First-principles data

Compound, Case, Theory, Remark, Result
bare AlN(10-10), "etch step *AlCl + HCl(g) → *AlCl-Cl + H (on 1 N) (HCl splitting its H-Cl bond; once the site has reacted with 1 HCl), 0.93 nm² cell", HSE06-D3(BJ)//r2SCAN+rVV10, not checked against measurements; a barrierless path may exist; a higher saddle may lie on the way; other bonds change too; the product isn't quite the equation's; the saddle covers only a later part of the step; the saddle covers only part of the step, reverse barrier 0.06 eV
oxygen vacancy near the a-SiO₂/a-InGaZnO₄ interface (model 2), "5.4 Å into the amorphous SiO2 from interface 1, total charge +1, reaction: Si-H-Si → Si-Si + H on a nearby anion", DFT-r2SCAN, one path at one site in one model; the products have a lower arrangement; not checked against measurements, reverse barrier 1.64 eV; reaction energy (final less initial state) 0.55 eV
an O vacancy near the interface of amorphous HfO2 on amorphous SiO2, "1.2 Å into the amorphous HfO2 from interface 1, total charge +1, reaction: H in the O vacancy → the vacancy + H on a nearby anion", DFT-r2SCAN, one path at one site in one model; the products have a lower arrangement; not checked against measurements, reverse barrier 0.15 eV; reaction energy (final less initial state) 2.90 eV
"an As dangling bond (backed by one As, one Ga and one In) near the interface of Al2O3 on As-terminated In0.5Ga0.5As(001)", "1.3 Å into the In0.5Ga0.5As from interface 1, the upper As-terminated (001) face of In0.5Ga0.5As against Al2O3, total charge 0, reaction: As-H + HF → As-F + H2", r2SCAN+rVV10, "one path at one site in one model; an end point may not be fully relaxed; more than one step, with one saddle converged; not checked against measurements", reverse barrier 1.09 eV